{"formula": "Pt2Se3", "sg": "R-3m", "xc": "rev-vdW-DF2", "formation energy [eV atom⁻¹]": -0.35}